Calculated properties

## amorphous SiO2 with 4.1 OH per nm², band of the umbrella of CH3 bonded to C (one mode per cell) at the reacting site after the step O-H* + Si(nPr)(OMe)3 → O-Si(nPr)(OMe)2* + MeOH, 1.5 nm² cell
r²SCAN+rVV10 results
remark: not checked against measurements; one small patch, and a learned potential made the glass; the product may have lower forms
infrared intensity (per cell, field normal to the surface): 1.0 km/mol

## H-saturated Si(100)-2×1 (two H per dimer, one on each Si), band of the umbrella of CH3 bonded to C (one mode per cell) at the reacting site after the step Si-H* + Si(nPr)Cl3 → Si-Si(nPr)Cl2* + HCl, 1.2 nm² cell
DFT-PBEsol results
remark: not checked against measurements; the product may have lower forms; rough, from few k-points
infrared intensity (per cell, summed over both in-plane directions): 1.5 km/mol